DFT results

PBE run on scandium indium gallium nitride (Sc₂In₃GaN₆) in P4mm, No. 99 finished: a = 3.244 Å, length of lattice vector c = 13.73 Å
HSE06@PBE run on HgSSeZn in P3m1, No. 156, (112̄0)-oriented surface, d_slab = 8.1 Å finished: ionization potential = 6.50 eV
LDA run on Ir3Ge7-type Mo₃Sb₇, Sn replacing Sb (Sn_Sb) (7-fold site), Sn doping level: 7.14% finished: density of states within about 0.4 eV of the Fermi energy = 0.890 states/eV per atom
PBEsol run on iridium silicide (IrSi) in P2₁3, No. 198, (001)-oriented surface, d_slab = 9.5 Å finished: mean nearest-neighbour distance = 2.421 Å, extent of the slab's atomic coordinates along the surface normal = 7.674 Å, shortest interatomic distance = 2.384 Å
PBE run on cobalt nickel silicide (CoNiSi₄) in P4/mmm, No. 123, (101)-oriented surface, d_slab = 9.2 Å (remark: doubtful: it includes the strain energy of another functional's geometry) finished: surface formation energy = 1.34 J m⁻²
PBEsol run on BiCuOSe in P4/nmm, No. 129, As replacing Se (As_Se), substituted fraction x = 1/8 finished: a = 3.895 Å, length of lattice vector c = 8.940 Å, average of the 4 shortest interatomic distances from the doping site = 2.430 Å, change in cell volume per atom = 0.385 %
r²SCAN run on CNTaTi in R3m, No. 160, (112̄0)-oriented surface, d_slab = 9.2 Å finished: vacuum work function = 3.54 eV
PBEsol run on BaSr3F4I4 in I4mm (remark: doubtful: it includes the strain energy of another functional's geometry) finished: formation energy from the elements = -2.97 eV per atom
PBE run on intermetallic AuAg in P6̄m2, No. 187, (112̄0)-oriented surface, d_slab = 5.7 Å (remark: doubtful) finished: density of states within about 0.2 eV of the Fermi energy = 0.357 states/eV per atom
r2SCAN+D4 run on Al₂Ga₂O₈Si in C2/m, No. 12, (001)-oriented surface, d_slab = 14.9 Å finished: ionization potential = 6.84 eV
PW91 run on Al₆AsSb₅ in Pm, No. 6, Te replacing Sb (Te_Sb) (site 2 of 5), substituted fraction x = 1/10 (remark: doubtful: it includes the strain energy of another functional's geometry) finished: substitution energy E_sub = 0.42 eV
PBE run on yttrium titanium silicide (YTiSi) in P4/nmm, No. 129, neutral Ti monovacancy (V_Ti), 24-atom simulation cell finished: density of states within about 0.4 eV of the Fermi energy = 1.143 states/eV per atom, spin polarization P close to the Fermi level = -5.99 %, highest spin magnetic moment among all atomic sites = 0.357 μB
PBE run on ordered In₀.₅Al₁.₅O₃ in R3, No. 146, neutral Al monovacancy (V_Al) (site 2 of 3), 40-atom simulation cell finished: total spin magnetic moment of the cell = 3 μB, highest spin magnetic moment among all atomic sites = 0.322 μB
LAK run on PtGe2 in Pnnm finished: density of states within about 0.4 eV of the Fermi energy = 0.332 states/eV per atom
PBE run on ordered CoGe₀.₅Si₀.₅ in P2₁, No. 4, (100)-oriented surface, d_slab = 4.5 Å finished: mean nearest-neighbour distance = 2.349 Å, extent of the slab's atomic coordinates along the surface normal = 3.140 Å, shortest interatomic distance = 2.300 Å
PBEsol run on zinc gallium aluminum oxide (Zn₂GaAl₃O₈) in R3̄m, No. 166, In replacing Zn (In_Zn), substituted fraction x = 1/4 finished: a = 5.811 Å, length of lattice vector c = 14.49 Å, average of the 4 shortest interatomic distances from the doping site = 2.085 Å, change in cell volume per atom = 3.907 %